Within DFT-r2SCAN, gold in Fm-3m (shear plane (111), shear direction [1-10], remaining stresses zero) is found to have a distance between the Au-Au neighbours that the load stretches most (at 0% shear strain) of 2.917 Å, a distance between the Au-Au neighbours that the load stretches most (at 1.4% shear strain) of 2.932 Å, a distance between the Au-Au neighbours that the load stretches most (at 3.5% shear strain) of 2.959 Å, a distance between the Au-Au neighbours that the load stretches most (at 5.2% shear strain) of 2.986 Å, a distance between the Au-Au neighbours that the load stretches most (at 6.1% shear strain) of 3.002 Å and a distance between the Au-Au neighbours that the load stretches most (at 7% shear strain) of 3.018 Å.